DFT (r2SCAN) run on monoclinic La4Ru3C5 [C2/m, No. 12] finished: reflectance at 450 nm = 44 %, reflectance at 550 nm = 44 %, reflectance at 633 nm = 48 %, reflectance at 650 nm = 48 %
DFT (r2SCAN) run on orthorhombic V11Ir [Immm, No. 71] finished: reflectance at 450 nm = 54 %, reflectance at 550 nm = 57 %, reflectance at 633 nm = 58 %, reflectance at 650 nm = 58 %
DFT (r2SCAN) run on tetragonal Sc4Bi2O [I4/mmm, No. 139] finished: reflectance at 450 nm = 38 %, reflectance at 550 nm = 33 %, reflectance at 633 nm = 33 %, reflectance at 650 nm = 34 %
DFT (r2SCAN) run on tetragonal Mg2Rh5PtB2 [P4/mbm, No. 127] finished: reflectance at 450 nm = 55 %, reflectance at 550 nm = 59 %, reflectance at 633 nm = 60 %, reflectance at 650 nm = 60 %
DFT (r2SCAN) run on hexagonal Ti6Si2P [P-62m, No. 189] finished: reflectance at 450 nm = 47 %, reflectance at 550 nm = 47 %, reflectance at 633 nm = 59 %, reflectance at 650 nm = 60 %
DFT (r2SCAN) run on rhombohedral Y2Fe3Ni [R-3m, No. 166] finished: reflectance at 450 nm = 52 %, reflectance at 550 nm = 54 %, reflectance at 633 nm = 59 %, reflectance at 650 nm = 60 %
DFT (r2SCAN) run on tetragonal Hf2MnAg [P4/mmm, No. 123] finished: reflectance at 450 nm = 49 %, reflectance at 550 nm = 50 %, reflectance at 633 nm = 47 %, reflectance at 650 nm = 48 %
DFT (r2SCAN) run on Ta2Ni7 [C2/m] finished: reflectance at 450 nm = 60 %, reflectance at 550 nm = 57 %, reflectance at 633 nm = 62 %, reflectance at 650 nm = 63 %
DFT (r2SCAN) run on hexagonal Hf6RhSb2 [P-62m, No. 189] finished: reflectance at 450 nm = 49 %, reflectance at 550 nm = 51 %, reflectance at 633 nm = 57 %, reflectance at 650 nm = 58 %
DFT (r2SCAN) run on tetragonal WPd2Cu [P4/mmm, No. 123] finished: reflectance at 450 nm = 56 %, reflectance at 550 nm = 60 %, reflectance at 633 nm = 59 %, reflectance at 650 nm = 58 %
DFT (r2SCAN) run on CaZn3In [Cmme] finished: reflectance at 450 nm = 50 %, reflectance at 550 nm = 61 %, reflectance at 633 nm = 62 %, reflectance at 650 nm = 64 %
DFT (r2SCAN) run on RuAl3 [Cmcm] finished: reflectance at 450 nm = 45 %, reflectance at 550 nm = 43 %, reflectance at 633 nm = 46 %, reflectance at 650 nm = 47 %